Calculated properties

compound; symmetry; case; theory; remark; substitution energy [eV]
GaCuMg₂Se₄; I-42m, tetragonal; substitutional I impurity at the Se site, on 1 of 20 sublattice sites; DFT (r2SCAN); -; 1.69
AlGa₂BAs₄; Cm, monoclinic; substitutional S impurity at the As site (site 1 of 4), on 1 of 36 sublattice sites; DFT (PBEsol); doubtful; -0.30
AgPt₂Mg₄; R-3m, rhombohedral; substitutional Cu impurity at the Ag site, on 1 of 4 sublattice sites; DFT (PBEsol); -; 0.37
Ta₂S₃; P6₃22, hexagonal; substitutional Hf impurity at the Ta site (site 1 of 3), on 1 of 24 sublattice sites; r2SCAN+SOC; doubtful: it includes the strain energy of another functional's geometry; -1.20